Task: estimate the DFT (r2SCAN) result for a neutral S vacancy (V(S)) in orthorhombic Ni2BiS (space group Pmma).
Answer: total magnetic moment difference (cell with one vacancy minus perfect cell) 0.00 μB

Task: estimate the r2SCAN+rVV10 result for tetragonal CaIn2Te4 (space group I-4).
Answer: density ρ 5.10 g/cc and energy of cohesion 3.26 eV atom⁻¹

Task: estimate the DFT (r2SCAN) result for Sr3PtZn2 (space group Pnma).
Answer: volume per atom 30 Å^3/atom

Q: What does r2SCAN+rVV10 give for the (1 5 1) surface plane of orthorhombic TiMoTc (space group Cmcm)?
A: The surface energy γ is 3.5 J/m².

Q: What does DFT (r2SCAN) give for tetragonal Cu4Be (space group I4/mmm)?
A: The density ρ is 8.18 g/cc, the energy relative to competing phases is 13 meV per atom, the energy of cohesion is 3.91 eV atom⁻¹ and the density of states at the Fermi energy is 0.28 per eV per atom.

Q: What does hybrid DFT (HSE06) give for rhombohedral CaSi(BO3)2 (space group R-3)?
A: The computed minimum direct band gap is 8.02 eV, the density ρ is 3.27 g/cc and the energy relative to competing phases is 82 meV per atom.

Task: estimate the DD-RSH-CAM result for triclinic Sc4Ti3O12 (space group P-1).
Answer: bandgap calculated with the DD-RSH-CAM functional 5.53 eV

Q: What does r2SCAN+rVV10 give for monoclinic ordered AuTe0.5S0.5 (space group Cm)?
A: The ΔEf is -0.1 eV atom⁻¹.

Q: What does DFT (r2SCAN) give for the (4 0 1) surface plane of monoclinic Fe2Co5 (space group C2/m)?
A: The r2SCAN E_ads(H2, molecular) is -0.21 eV.

Task: estimate the RPBE result for the (3 2 1) surface plane of tetragonal Co9Ge4B2 (space group I-42m).
Answer: surface energy γ 1.6 J/m²

Task: estimate the r2SCAN+rVV10 result for hexagonal Hf3Ti7Ga3Sb3 (space group P-62m).
Answer: G-modulus 67 GPa and elastic modulus 172 GPa

Task: estimate the DFT (r2SCAN) result for Magnéli phase Ti7O13.
Answer: K0 201 GPa

Task: estimate the vdW-DF-cx result for tetragonal Ta3Te2 (space group I4/mmm).
Answer: computed VBM–CBM gap 0.0 eV

Q: What does hybrid DFT (HSE06) give for monoclinic CaSm2Mo4O16 (space group C2/c) (remark: 4f levels left out)?
A: The computed minimum direct band gap is 4.95 eV and the computed electronic band gap Eg with SOC included is 4.94 eV.

Q: What does the study of a defect (r2SCAN+rVV10, against HSE06's band edges) give for a K substitutional on Cd (K(Cd)) in trigonal ordered Mg0.8Cd0.2Se (space group P3m1)?
A: The ΔEf of the defect at midgap under optimal growth conditions for its formation is 1.21 eV.

Experiment gives K2SrP4O12 (I-4) a density of 2.838 g/cm³ (tetragonal, X-ray diffraction).
Q: What does DFT (r2SCAN) give for tetragonal K2SrP4O12 (space group I-4)?
A: The density ρ is 2.84 g/cc, the energy relative to competing phases is -13 meV per atom and the energy of cohesion is 5.29 eV atom⁻¹.